Calculated properties

We ran DFT-HSE06 on wurtzite ZnO alloyed with Na and Al at 4.17% and 4.17% of the cation sites, respectively (no applied stress, one SQS realization with cell contents Zn₄₄Na₂Al₂O₄₈) (remark: the same calculation in r2SCAN+rVV10 missed its lab check) and found that its optical dielectric constant normal to the c-axis is 3.61 and its out-of-plane optical dielectric constant (parallel to c) is 3.66.
When the Ru + Rh system (two neutral atoms in free space) (different orbitals for different spins, lowest state found) is calculated with scalar-relativistic r2SCAN, the ⟨S**2⟩ at r = 0.7 Å is 4.03, the ⟨S**2⟩ at r = 0.8 Å is 3.80, the ⟨S**2⟩ at r = 0.9 Å is 3.80, the ⟨S**2⟩ at r = 1 Å is 1.11, the ⟨S**2⟩ at r = 1.1 Å is 0.76 and the ⟨S**2⟩ at r = 1.2 Å is 0.76.
When an O atom (bonded to 1 In, 1 Ga and 1 Zn; to 1 In, 2 Ga and 1 Zn without the defect; 3.14 Å from the defect) at an O vacancy holding one H (charge +1; as H on metal; the missing O was bonded to 1 In, 1 Ga and 1 Zn; nearest metals Zn at 1.7 Å, Ga at 2.0 Å, In at 2.6 Å, Ga at 3.1 Å and Ga at 3.2 Å) in amorphous In-Ga-Zn-O (In:Ga:Zn = 1:3:2) is calculated with DFT-r2SCAN (remark: such values missed their lab check; a learned potential made the glass), the ¹⁷O NMR quadrupolar coupling parameter C_Q is -2.80 MHz and the quadrupolar asymmetry parameter ηQ is 0.47.
When the (001) facet of CuAl [No. 12] (outer planes as cut: Al/Al/Al/Cu at depths of 0.0/0.2/0.4/1.7 Å, axes: 12.1 × 4.1 × 6.9 Å) is calculated with RPBE//rev-vdW-DF2 (remark: not checked against measurements), the surface energy (at mid-range chemical potentials) is 1.27 J/m^2.